Calculated properties

DFT-r2SCAN predicts that a neutral Y-on-Pd antisite defect (next to 8 Pd and 4 Y) in YPd$_6$Al [P4/mmm, no. 123] (32-atom cell, from the pure elements) has a ΔE$_f$ of 0.73 eV.
DFT-r2SCAN predicts that the neutral Ag vacancy (site 1 of 2) in Ba$_4$Ag$_2$O [P2$_1$/m, no. 11] (28-atom cell, from the pure elements) has a ΔE$_f$ of 0.43 eV.
MACE-MPA-0 (machine-learned potential) predicts that the neutral Mg vacancy (site 1 of 2) in Mg$_3$Hf$_2$TaN$_6$ [C2/m, no. 12] (36-atom cell, from the pure elements) has a ΔE$_f$ of 1.49 eV.
DFT (LDA) gives the neutral Pt vacancy in IrPt$_2$S$_6$ [C2/m, no. 12] (27-atom cell, from the pure elements) (remark: doubtful: it includes the strain energy of another functional's geometry) a ΔE$_f$ of 3.11 eV.
DFT-HSE06 gives a neutral Sr-on-Bi antisite in Sr2Sc2Bi2S [I4/mmm] (35-atom cell, from the pure elements) (remark: doubtful: it includes the strain energy of another functional's geometry) a ΔE$_f$ of 4.80 eV.
optB88-vdW gives the neutral Ge vacancy (site 2 of 2) in Si$_2$CGe [Cmm2, no. 35] (32-atom cell, from the pure elements) (remark: doubtful: it includes the strain energy of another functional's geometry) a ΔE$_f$ of 0.22 eV.
DFT-PBEsol gives the neutral Ti vacancy in TiSn$_2$ [Fddd, no. 70] (36-atom cell, Ti-rich) a ΔE$_f$ of 1.82 eV.
MACE-MPA-0 (machine-learned potential) gives the neutral Ni vacancy in MgRuNiGa [F$\bar{4}$3m, no. 216] (32-atom cell, from the pure elements) a ΔE$_f$ of 1.08 eV.